DFT results

Q: What does B3LYP-D4/C-PCM give for the first intermediate in the aqueous cleavage of the Si-N bond of Si(NH2)(OH)2-NH2 (a cluster model of silicon nitride) by HF with H3PO4 (3 further explicit waters, etchant at 1 mol/L, its parts already together, associative path; at this point: adduct)?
A: The r(Si–N_leaving) is 1.953 Å.

Q: What does B3LYP-D4/C-PCM give for the third transition state of HF attack on the silicon nitride model cluster Si(NH2)2(OH)-NHSiH3 in aqueous solution (Si–N cleavage pathway) (4 further explicit waters, etchant at 1 mol/L, associative path; at this point: 2 H transfers)?
A: The r(Si–N_leaving) is 1.962 Å and the absolute value of the imaginary frequency is 804 cm⁻¹.

Q: What does B3LYP-D4/C-PCM give for the first saddle point along the path for aqueous-phase Si–N cleavage by HF2⁻ in a SiF3–NHSiH3 cluster representing silicon nitride (1 further explicit water, etchant at 1 mol/L, associative path; at this point: Si-F forms) (remark: the vibrations don't confirm a saddle)?
A: The r(Si–N_leaving) is 1.663 Å, the absolute value of the imaginary frequency is 30 cm⁻¹, the d(Si–F) of the forming bond is 3.201 Å and the forming bond–leaving group bond angle is 61 degrees.